Calculated properties

When In7P5As2 [#44] (Imm2 order with 43% unlike pairs) is calculated with HSE06+D3(BJ) (remark: doubtful: it includes the strain energy of another functional's geometry), the energy relative to the Imm2 order with 29% unlike pairs is 0.193 meV/atom.